DFT results

Q: What does r2SCAN give for Ti at the symmetric [1-100] tilt grain boundary with (11-21) boundary plane in hcp Ru (solute swapped for a Ru atom 3.2 Å from the plane of the boundary, one per 0.84 nm² of boundary area) (remark: this method missed its lab check)?
A: The segregation energy ΔE_seg from a bulk Ru substitutional site (negative if bound) is -0.08 eV.